Q: What does r²SCAN give for β-silicon triboride?
A: The formation energy from the elements is 0.0 eV/atom.